[PBEsol+DMFT] VCsS2 [#15], under uniaxial strain of -1% in the [010] direction: largest persistent d-electron local moment in the paramagnet = 0.786 μB, largest instantaneous d-shell magnetic moment = 1.845 μB, mass enhancement factor = 2.005
[PBEsol+DMFT] NiCu2SiO4 [#10], under uniaxial strain of +0.8% in the [001] direction: largest persistent d-electron local moment in the paramagnet = 1.868 μB, largest instantaneous d-shell magnetic moment = 1.905 μB
[PBEsol+DMFT] GaAl3Cr [#166]: largest persistent d-electron local moment in the paramagnet = 0.109 μB, largest instantaneous d-shell magnetic moment = 1.903 μB, mass enhancement factor = 1.207
[PBEsol+DMFT] Ni2LaPO [#63]: largest persistent d-electron local moment in the paramagnet = 0.103 μB, largest instantaneous d-shell magnetic moment = 1.016 μB, mass enhancement factor = 1.384
[PBEsol+DMFT] rutile MoO2 [P42/mnm]: largest persistent d-electron local moment in the paramagnet = 1.590 μB, largest instantaneous d-shell magnetic moment = 2.103 μB
[PBEsol+DMFT] Nb2Ta2V [#2]: largest persistent d-electron local moment in the paramagnet = 0.496 μB, largest instantaneous d-shell magnetic moment = 1.955 μB, mass enhancement factor = 1.188
[PBEsol+DMFT] ordered MgMnSi0.5Ge0.5 [#74] (remark: not the ground state): largest persistent d-electron local moment in the paramagnet = 2.699 μB, largest instantaneous d-shell magnetic moment = 3.079 μB
[PBEsol+DMFT] Mn2C [#140], lattice parameters set to Mn2B values: largest persistent d-electron local moment in the paramagnet = 0.702 μB, largest instantaneous d-shell magnetic moment = 2.085 μB, mass enhancement factor = 1.838
[PBEsol+DMFT] TiSn2Te6 [#164]: largest persistent d-electron local moment in the paramagnet = 0.156 μB, largest instantaneous d-shell magnetic moment = 1.523 μB, mass enhancement factor = 1.061
[PBEsol+DMFT] hexagonal close-packed Ti: largest persistent d-electron local moment in the paramagnet = 0.115 μB, largest instantaneous d-shell magnetic moment = 1.677 μB, mass enhancement factor = 1.205
[PBEsol+DMFT] Zn4W2Ti3Sc3 [#139]: largest persistent d-electron local moment in the paramagnet = 0.747 μB, largest instantaneous d-shell magnetic moment = 1.890 μB, mass enhancement factor = 1.211
[PBEsol+DMFT] A15 IrMo3: largest persistent d-electron local moment in the paramagnet = 0.141 μB, largest instantaneous d-shell magnetic moment = 1.770 μB, mass enhancement factor = 1.110
[PBEsol+DMFT] Co2CsP2 [#139], under uniaxial strain of +1.6% in the [001] direction: largest persistent d-electron local moment in the paramagnet = 0.114 μB, largest instantaneous d-shell magnetic moment = 1.397 μB, mass enhancement factor = 1.232
[PBEsol+DMFT] In2NbVO8 [P2]: largest persistent d-electron local moment in the paramagnet = 0.054 μB, largest instantaneous d-shell magnetic moment = 1.455 μB
[PBEsol+DMFT] HgPd3O6 [#65], lattice parameters set to Pd3ZnO6 values: largest persistent d-electron local moment in the paramagnet = 0.039 μB, largest instantaneous d-shell magnetic moment = 1.120 μB
[PBEsol+DMFT] TiHf2Se6 [#164], lattice parameters set to Hf2TiS6 values: largest persistent d-electron local moment in the paramagnet = 0.000 μB, largest instantaneous d-shell magnetic moment = 1.416 μB, mass enhancement factor = 1.026
[PBEsol+DMFT] WNiO4 [#13] (remark: not the ground state): largest persistent d-electron local moment in the paramagnet = 1.837 μB, largest instantaneous d-shell magnetic moment = 1.886 μB
[PBEsol+DMFT] GaNi2Ag [#123]: largest persistent d-electron local moment in the paramagnet = 0.065 μB, largest instantaneous d-shell magnetic moment = 0.982 μB, mass enhancement factor = 1.404
[PBEsol+DMFT] YNi2GeP [I4mm]: largest persistent d-electron local moment in the paramagnet = 0.039 μB, largest instantaneous d-shell magnetic moment = 0.972 μB, mass enhancement factor = 1.160
[PBEsol+DMFT] Ni2Fe3Ta [#42]: largest persistent d-electron local moment in the paramagnet = 2.237 μB, largest instantaneous d-shell magnetic moment = 2.592 μB
[PBEsol+DMFT] CoCu5 [P2/m]: largest persistent d-electron local moment in the paramagnet = 1.259 μB, largest instantaneous d-shell magnetic moment = 1.684 μB, mass enhancement factor = 3.804
[PBEsol+DMFT] VTe2 [P-6m2], on the lattice of MoTe2: largest persistent d-electron local moment in the paramagnet = 0.778 μB, largest instantaneous d-shell magnetic moment = 2.005 μB, mass enhancement factor = 1.798
[PBEsol+DMFT] AgCuS4O10 [#2]: largest persistent d-electron local moment in the paramagnet = 0.540 μB, largest instantaneous d-shell magnetic moment = 0.895 μB
[PBEsol+DMFT] TiZr2S3H3Br3 [#8]: largest persistent d-electron local moment in the paramagnet = 0.000 μB, largest instantaneous d-shell magnetic moment = 1.487 μB